Simulation summary

HSE06 predicts that Ag3Pt3Ru2 in Pmm2 has a density of states within about 0.2 eV of the Fermi level of 0.392 states/eV per atom, a spin polarisation near the Fermi level of -44.87 % and a largest spin moment on one atom of 2.418 μB.
TASK gives Al3NiPd2Zr3 in P-62m (+1% axial strain in the [11-20] direction) a density of states within about 0.2 eV of the Fermi level of 0.320 states/eV per atom.
r2SCAN gives Mg3Y4Co2 in P2/m a density of states within about 0.2 eV of the Fermi level of 0.787 states/eV per atom.
PBEsol predicts that RhNiAl2 in Pmma has a density of states within about 0.2 eV of the Fermi level of 0.438 states/eV per atom.